Compound; Symmetry; Functional; Result
Ta2NbC2; C2/c; r²SCAN; net spin moment 0.00 μB/atom
Ba3AlF9; Pnma; r²SCAN; bulk modulus 55 GPa
LiNbO3-type MgTiO3; No. 161; r²SCAN; "modulus of rigidity (G) 90 GPa; Young modulus 230 GPa"
monoclinic Li3BN2; No. 14; derived from diffusion Monte Carlo on cohesion (with LDA's fixed nodes) and from the RPA on formation and cohesion (on r2SCAN's orbitals); amount by which the random phase approximation underestimates the cohesive energy 0.21 eV atom⁻¹
monoclinic NaAsTe2; No. 5; r2SCAN+rVV10; "modulus of rigidity (G) 10 GPa; Young modulus 27 GPa"
rhombohedral Bi3AsTe6; No. 160; HSE06; V/N 34.3 Å3/atom
CsLaTe2; R-3m; HSE06; "calculated smallest direct band-gap energy Eg,dir 2.73 eV; calculated Eg (with SOC) 1.91 eV"
(001)-oriented tetragonal LaBi2O4Cl surface; No. 123; r²SCAN; specific surface energy 0.37 J/m²